At the r²SCAN level, AlIn3Y6 in P21/m shows an yttrium 4d density of states at the Fermi energy per eV per yttrium atom of 0.69, an indium 5s density of states at the Fermi energy per eV per indium atom of 0.018, an indium 5p density of states at the Fermi energy per eV per indium atom of 0.24 and an aluminum 3p density of states at the Fermi energy per eV per aluminum atom of 0.18. According to r²SCAN, Sc4SeTe in P21/m has a scandium 3d density of states at the Fermi energy per eV per scandium atom of 0.82, a tellurium 5s density of states at the Fermi energy per eV per tellurium atom of 0.006, a tellurium 5p density of states at the Fermi energy per eV per tellurium atom of 0.048 and a selenium 4p density of states at the Fermi energy per eV per selenium atom of 0.041. According to r²SCAN, Al13Pt9Sr4 in P-6m2 has a strontium 4d density of states at the Fermi energy per eV per strontium atom of 0.46, a platinum 5d density of states at the Fermi energy per eV per platinum atom of 0.21 and an aluminum 3p density of states at the Fermi energy per eV per aluminum atom of 0.39. According to r²SCAN, Pt5In3 in Cmmm has a platinum 5d density of states at the Fermi energy per eV per platinum atom of 0.28, an indium 5s density of states at the Fermi energy per eV per indium atom of 0.038 and an indium 5p density of states at the Fermi energy per eV per indium atom of 0.23.